MnP-type zirconium monotelluride (at 3 gigapascals) was studied in r²SCAN, where its longest distance from Te to its first shell of neighbours equals 3.048 Å and its change in volume equals -3.043 %.
HfAg₃F₇ (Cm) (+2.4% [100] uniaxial strain, lateral dimensions fixed) was studied in r²SCAN (remark: doubtful), where its hole mass (harmonic mean over directions) equals 8.905 m_e.
ZnCsP (P6̄m2) was studied in LDA, where its elastic Debye temperature equals 263.5 K.
Within PBEsol0, Cd₃BeS₄ (I4̄2m) (+2% [110] uniaxial strain) is found to have a calculated smallest direct gap of 3.185 eV.
Hf2NbGa (Cmcm) was studied in LDA (remark: doubtful: it includes the strain energy of another functional's geometry), where its energy of formation equals -0.27 eV per atom.
Ga₂Al₂S₅Se (C2) (+1.5% equibiaxial strain in (001), other strain components zero) was studied in GGA-PBEsol, where its mean electron mass equals 0.11 electron masses.
Within BEEF-vdW, CoHf₂Si₂ (C2/m) is found to have a density of states within about 0.2 eV of the Fermi level of 0.641 states/eV per atom.
U2O2Cl5 (Cmmm) was studied in r²SCAN, where its net moment equals 0.33 μB per atom.